Simulation summary

- TiZn₅ (space group P2/m, #10): vdW-DF3-opt1 density of states within about 0.4 eV of the Fermi level 0.455 states/eV per atom
- HfTa2W3C6 (space group P4/mmm): HISS density of states within about 0.4 eV of the Fermi level 0.291 states/eV per atom
- Hf₅TiS₆ (space group P6̄2m, #189), (0001) in-plane biaxial strain of +2%, no out-of-plane cell relaxation: PBEsol density of states within about 0.4 eV of the Fermi level 0.170 states/eV per atom, energy relative to the unstrained cell 13.49 meV/atom, mean in-plane stress, positive in tension 6.366 GPa
- Ru₂B (space group Pnnm, #58): HSE06 density of states within about 0.4 eV of the Fermi level 0.626 states/eV per atom, highest zone-centre vibration of the computed cell 674.3 cm⁻¹
- LaLuScAu₃ (space group I4/mmm, #139): HSE06 density of states within about 0.4 eV of the Fermi level 0.591 states/eV per atom
- HfSc₃Co₂ (space group Fmm2, #42): optB88-vdW density of states within about 0.4 eV of the Fermi level 1.159 states/eV per atom
- CaCoAgGe₂ (space group F222, #22): HSE06 density of states within about 0.4 eV of the Fermi level 0.285 states/eV per atom, spin polarisation near the Fermi level -4.36 %, largest spin moment on one atom 2.032 μB
- Pt₅S₃Se₅Te₂ (space group P3m1, #156), external pressure of 6 GPa: HSE06+D3(BJ) density of states within about 0.4 eV of the Fermi level 0.215 states/eV per atom
- ZrW₃S₇Se (space group P3m1, #156): r2SCAN+rVV10+SOC density of states within about 0.4 eV of the Fermi level 0.349 states/eV per atom
- Sn₂Ge₇Si (space group Cm, #8): LDA+SOC density of states within about 0.4 eV of the Fermi level 0.068 states/eV per atom
- Cu₂GaS₃ (space group Cm, #8): r²SCAN density of states within about 0.4 eV of the Fermi level 0.497 states/eV per atom, highest zone-centre vibration of the computed cell 365.3 cm⁻¹
- Ru5PtAl6 (space group C2/m): optB88-vdW density of states within about 0.4 eV of the Fermi level 0.633 states/eV per atom
- MnIrPtAu (space group Pmmm, #47): PBEsol density of states within about 0.4 eV of the Fermi level 0.870 states/eV per atom, largest spin moment on one atom 3.636 μB
- Ta₂Pd₃ (space group Fmmm, #69): PBEsol density of states within about 0.4 eV of the Fermi level 0.676 states/eV per atom
- In₄Ga₂N₅As (space group P3m1, #156): r²SCAN density of states within about 0.4 eV of the Fermi level 0.110 states/eV per atom
- Hf₂NbC₃ (space group C2/m, #12): HISS density of states within about 0.4 eV of the Fermi level 0.182 states/eV per atom
- TaNbPt10 (space group C2/m): r2SCAN+SOC density of states within about 0.4 eV of the Fermi level 0.695 states/eV per atom
- Ni5AuSn6 (space group R-3), -1.5% biaxial strain in the (0001) plane: PBEsol density of states within about 0.4 eV of the Fermi level 0.474 states/eV per atom, energy relative to the unstrained cell 4.574 meV/atom, mean in-plane stress, positive in tension -2.747 GPa
- Mg5CdZn4Sn2 (space group I4/mmm): HSE06 density of states within about 0.4 eV of the Fermi level 0.306 states/eV per atom
- CaLa₂CoNi (space group Pm, #6): r²SCAN density of states within about 0.4 eV of the Fermi level 0.915 states/eV per atom, highest zone-centre vibration of the computed cell 169.6 cm⁻¹, energy of mixing from CaLa2Ni2 and CaLa2Co2 in the Cmmm structure 12.79 meV/atom
- Ag6In (space group C2/m): optB86b-vdW density of states within about 0.4 eV of the Fermi level 0.280 states/eV per atom
- HfZr₃STe₇ (space group P3m1, #156): SCAN+rVV10 density of states within about 0.4 eV of the Fermi level 0.269 states/eV per atom
- Hf₃Nb₅Ru₄ (space group I4/mmm, #139), -2% axial strain in the [001] direction: v2-sregTM density of states within about 0.4 eV of the Fermi level 0.789 states/eV per atom
- Ni₂AgAl (space group Fmmm, #69): PBEsol density of states within about 0.4 eV of the Fermi level 0.451 states/eV per atom, highest zone-centre vibration of the computed cell 310.3 cm⁻¹
- ScGa (space group P2₁/m, #11): r²SCAN density of states within about 0.4 eV of the Fermi level 0.697 states/eV per atom
- TiFe2Co2Au (space group Imm2): PBEsol (remark: doubtful) density of states within about 0.4 eV of the Fermi level 0.895 states/eV per atom, spin polarisation near the Fermi level -38.19 %, shear modulus (Hill average) 99.14 GPa, Young's modulus (Hill average) 254.2 GPa, highest zone-centre vibration of the computed cell 360.1 cm⁻¹, largest spin moment on one atom 2.130 μB
- Ba₂Sr₂In₃GaAl₄ (space group I4mm, #107): r2SCAN+D3(BJ)+SOC density of states within about 0.4 eV of the Fermi level 0.279 states/eV per atom
- Pb₄S₃Se₃Te₂ (space group P3m1, #156): MVS density of states within about 0.4 eV of the Fermi level 0.377 states/eV per atom
- SnPt₃Te₈ (space group C2/m, #12): rVV10 density of states within about 0.4 eV of the Fermi level 0.417 states/eV per atom, shear modulus (Hill average) 22.82 GPa, Young's modulus (Hill average) 59.32 GPa, Poisson's ratio (Hill average) 0.299
- Au₂SiBi₂ (space group P2₁/m, #11): r²SCAN density of states within about 0.4 eV of the Fermi level 0.367 states/eV per atom, shear modulus (Hill average) 13.08 GPa, Young's modulus (Hill average) 36.36 GPa, highest zone-centre vibration of the computed cell 328.0 cm⁻¹, Poisson's ratio (Hill average) 0.390, longitudinal speed of sound in a polycrystal 2.554 km/s
- Ag₂ZnSe₄ (space group I4₁/a, #88), in the Ag₂CdSe₄ lattice: r²SCAN density of states within about 0.4 eV of the Fermi level 0.351 states/eV per atom
- Mg₂Y₆GaSi₃ (space group I4mm, #107): PBEsol density of states within about 0.4 eV of the Fermi level 0.794 states/eV per atom, highest zone-centre vibration of the computed cell 237.7 cm⁻¹